Calculations on a (100)-oriented surface of tetragonal Ag$_{2}$Au$_{5}$Cu (No. 139) (6.0 Å film) with r2SCAN meta-GGA yield a work function φ of 4.78 eV.